initially bare monoclinic WO3(001), after adsorbing 1.8 HBr per nm², 1.08 nm² cell / HSE06//r²SCAN+rVV10 / shift of the vacuum level from the unmodified surface (against the potential deep in the slab) -0.01 eV
Si40O40N18C10H14 model of amorphous SiOCN with 11 at.% hydrogen, reaction Si-O + H2S → Si-SH + H-O of one molecule with one Si-O bond, at one 1.68 Å bond picked for a low product, with the attacked Si bonded to 2 O, 1 N and 1 C, and the leaving O to 2 Si at an angle of 153° to the bond / transition-state theory on r²SCAN+rVV10 (remark: not checked against measurements; the glass is a bond-switching model; no tunnelling or back reaction) / log10 of the prefactor in s⁻¹ (including the zero-point term, 900 °C) 11.4
GaN, defect pair of Al substituting for Ga and B substituting for Ga, charge +1, Cs symmetry, atom: the defect's Al, with 4 N as neighbours / r2SCAN (remark: further local modes may be missing) / on-site force constant (stiffest axis, with all other atoms held) 23.4 eV/Å² / on-site force constant (middle axis, with all other atoms held) 23.1 eV/Å² / on-site force constant (softest axis, with all other atoms held) 18.5 eV/Å²
gas-phase ligand exchange TaH3Cp2 + AlH3 → TaH4Cp + AlH2Cp / transition-state theory with Eckart tunneling on PW6B95-D3(BJ)//ωB97X-D3(BJ) (remark: not checked against measurements; in ωB97M-V at 300 °C it's limited by the products' separation, so only an upper bound; part of the path wasn't followed, so the barrier may be higher) / log10 of the rate constant in cm³ molecule⁻¹ s⁻¹ (100 °C, high-pressure limit) -31.9 / log10 of the rate constant in cm³ molecule⁻¹ s⁻¹ (200 °C, high-pressure limit) -26.4 / log10 of the rate constant in cm³ molecule⁻¹ s⁻¹ (300 °C, high-pressure limit) -22.8 / log10 of the rate constant in cm³ molecule⁻¹ s⁻¹ (400 °C, high-pressure limit) -20.2
CHCF on Ir(100) / RPBE//rev-vdW-DF2 (remark: the same calculation in rev-vdW-DF2 missed its lab check on binding energies) / harmonic free energy of adsorption at 10 Pa (200 °C) -2.32 eV / harmonic free energy of adsorption at 10 Pa (300 °C) -2.05 eV / harmonic free energy of adsorption at 10 Pa (400 °C) -1.78 eV
isolated Ta adatom on Nb(100) / PBEsol (remark: the same calculation in r2SCAN+rVV10 missed its lab check on metal adatoms) / adsorption energy from the free atom (negative if bound) -8.264 eV
amorphous InGaO_x (In/Ga = 1/2), Ga atom (bonded to 4 O; to 5 O without the defect; 2.37 Å from the defect) at an O vacancy (charge 0; the missing O was bonded to 1 In and 2 Ga; nearest metals In at 1.6 Å, Ga at 1.7 Å, Ga at 2.4 Å, Ga at 3.2 Å and Ga at 3.7 Å) / LAK on r²SCAN geometries (remark: such values missed their lab check; a learned potential made the glass) / quadrupole coupling C_Q of ⁷¹Ga 30.4 MHz
interstitial N at the Σ5 (310)[001] symmetric tilt grain boundary in bcc Mo, 1 N atom per 0.31 nm² of GB, loaded normal to the GB at 0 K, lateral dimensions fixed, 52-site bicrystal, minimum width 5.2 Å, GB spacing 13 Å, strain relative to the clean bicrystal length, tension positive / PBEsol / normal stress (at 0% strain) -3.0 GPa / normal stress (at 3% strain) 9.5 GPa / normal stress (at 6% strain) 19.2 GPa
amorphous InGaO_x (In/Ga = 3/1), O atom (of a hydroxyl; neighbours In at 2.15 Å (which has 3 O), In at 2.20 Å (6 O); H at 1.028 Å; 1.03 Å from the defect) at interstitial H (charge -1; as a hydroxyl; nearest metals In at 2.6 Å, In at 2.6 Å, In at 2.9 Å, In at 3.2 Å and In at 3.5 Å) / r²SCAN ΔSCF (remark: a learned potential made the glass; metals trap two of the electrons, and in HSE06 such forms are almost never as stable as charge +1; without the cell's charged background, about 0.2 eV higher per unit of positive charge) / core-level O 1s binding-energy shift (relative to its element's mean in the defect-free film) 0.57 eV
monoclinic BiSbTe3 in P2/m, As substituting for Bi, alloy with ordered site occupancies / r²SCAN+rVV10 / distance from the As atom to its nearest neighbour, Te (charge 0) 2.78 Å / displacement of the As atom from the lattice site (charge 0) 0.01 Å
a shorted capacitor of polar (Pca21) Hf0.5Zr0.5O2 (001) between Ta-ended TaN(111) electrodes, 8 cation planes thick, ordered alloy, rock-salt TaN strained to fit the film, abrupt single-domain model, polarization counted from cubic fluorite, with 1 O added for each outermost cation at its top interface / r²SCAN+rVV10 (remark: not checked against measurements; an electrode reconstructed) / difference between the polarities in the two interfaces' mean electron barrier (polarized up minus down) -0.48 eV / energy difference between the polarities (polarized up minus down) 0.31 J/m² / voltage on the top electrode that makes both polarities equally stable (to first order) -0.27 V
amorphous In-Ga-Zn-O (In:Ga:Zn = 10:1:1), In atom (bonded to 5 O; 3.43 Å from the defect) at an O vacancy holding two H (charge +2; as one H on metal and a hydroxyl; the missing O was bonded to 3 In and 1 Ga; nearest metals Ga at 1.8 Å, In at 2.2 Å, In at 2.5 Å, In at 2.8 Å and In at 3.6 Å) / r2SCAN (remark: not checked against measurements; a learned potential made the glass; includes a lasting rearrangement of the glass; without the cell's charged background, about 0.2 eV higher per unit of positive charge; with the core hole its sign may differ) / initial-state In 1s binding-energy shift (relative to its element's mean in the defect-free film) -0.10 eV / initial-state In 1s binding-energy shift (relative to the same atom without the defect) 0.06 eV
gas-phase formation of Ti(CH3)(NH2)2Cl and HCl from Ti(CH3)(NH2)Cl2 and NH3 by protonolysis / ωB97M-V//ωB97X-D3(BJ) (remark: this method missed its lab check on activation energies; the saddle lies below the separated products) / activation enthalpy at 298 K (from separated reactants, singlet path) 61.3 kJ/mol
amorphous GaZnO_x (Ga/Zn = 1/1), Zn atom (neighbours O at 1.92, 1.95 and 1.97 Å; H at 1.63 Å; nearest metal Ga at 3.09 Å; 1.63 Å from the defect) at an O vacancy holding one H (charge -1; as H on metal; the missing O was bonded to 1 Ga and 3 Zn; nearest metals Zn at 1.7 Å, Zn at 1.9 Å, Ga at 2.2 Å, Zn at 2.6 Å and Ga at 3.2 Å) / HSE06 ΔSCF on r²SCAN geometries (remark: not checked against measurements; a learned potential made the glass; metals trap two of the electrons; without the cell's charged background, about 0.2 eV higher per unit of positive charge) / core-level Zn 2p binding-energy shift (relative to its element's mean in the defect-free film) -0.26 eV
zirconium interstitial in amorphous W39Si23N38, initial guess: largest voids, structure relaxed, mean across sites / r2SCAN (remark: a learned potential made the glass) / Bader charge of Zr (at the easiest hop's saddle) 1.97 e / Bader volume of Zr (at the easiest hop's saddle) 13.2 Å³ / magnetic moment of Zr (at the easiest hop's saddle) 0 μB / distance from Zr to its nearest atom (at the easiest hop's saddle) 2.09 Å
SiFI3* → SiI3* + F* on the Si/Ti-terminated C54-TiSi2(131) surface (lattice parameters a < b < c) / harmonic transition-state theory on optB88-vdW//rev-vdW-DF2 (remark: the same calculation in rev-vdW-DF2 missed its lab check on barriers; an adsorbate has partly split; close to its periodic image, so may depend on the cell's size; the path may rise further; it probably has a faster way to split; only an estimate, as no saddle converged) / log10 of the forward rate constant in s⁻¹ (200 °C) 5.1 / log10 of the forward rate constant in s⁻¹ (300 °C) 6.3 / log10 of the forward rate constant in s⁻¹ (400 °C) 7.2
rutile (TiO2), Ti vacancy, net magnetization 2 μB (q = 0), 1 μB (q = -1) / HSE06 (remark: one charge is never the lowest (negative U); one vibration describes it poorly; depends on the cell's size; the host also self-traps holes; from an extrapolated curve; such barriers missed their lab check, and real ones can be far lower) / classical capture barrier from the configuration-coordinate curves (hole capture at charge -1) 0.01 eV / Marcus capture barrier (hole capture at charge -1) 0.01 eV
rs-MgO (16-f.u. supercell, 4 Mg replaced with Ba), constant-strain, single-domain values at 0 K for one stress-free quasirandom P1 structure, pseudocubic axes ordered a ≤ b ≤ c / r²SCAN+rVV10 with PBEsol's Born charges and ε∞ (remark: this method missed its lab check; the rock-salt cell is probably only metastable; the rock-salt cell is partly reconstructed; r2SCAN+rVV10 misses the rise in permittivity seen in real (Be,Mg)O films) / highest principal static permittivity 15.5
cubic ordered Ga0.875Al0.125As in F-43m, Si interstitial defect, alloy with ordered site occupancies / HSE06 (remark: the guest may have taken a host atom's site) / distance from the Si atom to its nearest neighbour, As (charge +4) 2.37 Å
amorphous In-Ga oxide (In:Ga = 1:1), H atom (neighbours Ga at 1.70 Å (which has 3 O), In at 2.01 Å (5 O); nearest O at 2.40 and 2.55 Å) at an O vacancy holding one H (charge -1; as H on metal; the missing O was bonded to 2 In and 2 Ga; nearest metals Ga at 1.9 Å, In at 2.1 Å, In at 2.2 Å, Ga at 2.3 Å and Ga at 3.6 Å) / LAK on r²SCAN geometries (remark: such values missed their lab check, which had only other elements; a learned potential made the glass; metals trap two of the electrons, and in HSE06 such forms are almost never as stable as charge +1) / quadrupole coupling C_Q of ²H 0.062 MHz / field-gradient asymmetry η 0.31
bare Al(111) surface, ordered monolayer of the sulfonic acid C18H38O3S (R-SO3H → RSO3* + ½ H2, R = octadecyl), 3.63 molecules per square nanometre, with 1 in the computational cell / BEEF-vdW on rev-vdW-DF2 geometries (remark: this kind of calculation missed its lab check; such changes were mostly too negative; a thicker slab binds a little more weakly) / change in work function on coating -0.20 eV
amorphous In-Ga-Zn-O (In:Ga:Zn = 1:3:6), O atom (bonded to 1 In, 2 Ga and 1 Zn at 1.90 to 2.18 Å), defect-free, melt-quenched sample 5 / HSE06 on r²SCAN geometries (remark: such values missed their lab check; a learned potential made the glass) / quadrupole coupling C_Q of ¹⁷O -2.01 MHz
body-centered cubic Ta, migration of the Pd_Ta–V_Ta pair, path: the lowest for long-range travel / RPBE / migration barrier 1.28 eV
an extra Cl atom in amorphous Ta50Si20N30, mean over cells, no tunneling / RPBE + harmonic transition-state theory on rescaled r²SCAN geometries and vibrations (remark: not checked against measurements; a site's energy may be too low, if the glass itself settled; a most stable site has a host atom moved to another place, and a lower one may have been missed; mostly host atoms move at a saddle, so the prefactor is poor; a lower path may have been missed; the glass itself settled at a site, which makes this unsure; the chain of hops may not join up in DFT; for H in metallic glasses such barriers are mostly above the measured ones; a learned potential made the glass; may be off by several orders of magnitude) / log10 of the diffusivity in m²/s (25 °C) -68.4 / log10 of the diffusivity in m²/s (100 °C) -56.0 / log10 of the diffusivity in m²/s (400 °C) -34.1